Simulation summary

| formula | case | method | remark | stable charge state across the a-InGa3Zn2O8 band gap [e] |
|---|---|---|---|---|
| V_O + H near the interface of a-HfO2 on a-InGa3Zn2O8 | at a depth of 2.0 Å in amorphous HfO2 from interface 1 | TASK | one site in one model; shallow levels aren't counted; the passivant doesn't stay bonded at the defect; includes a wider rearrangement of the stack | 3 |
| interstitial H near the a-Al2O3/a-InGa3Zn2O8 interface | host a-InGa3Zn2O8, depth from interface 1: 6.4 Å, bonded neighbors: 1 O at q = +1, 2 Zn at q = -1 | HISS | one site in one model; shallow levels aren't counted | 1 |